DFT results

Within LDA, the (001) surface of θ-Al2O3 in C2/m (22.0 Å film) (remark: doubtful: it includes the strain energy of another functional's geometry) is found to have a surface energy of 1.84 J/m². When Al2O3 (phase not stated) is measured, the mean surface energy is 0.905 J/m² (polycrystal).

Within MACE-MPA-0 (machine-learned potential), a Co₂NiSi₆(100) slab in I4/mmm (5.7 Å thick layer) is found to have a surface energy of 1.48 J/m².

a HfSiC₂(112̄0) slab in R3m (5.0 Å thick layer) was studied in PBE, where its surface energy equals 1.75 J/m².

Within SCAN, a PbSn₄Te₅(110) slab in I4/mmm (9.7 Å thick layer) (remark: doubtful: it includes the strain energy of another functional's geometry) is found to have a surface energy of 0.21 J/m².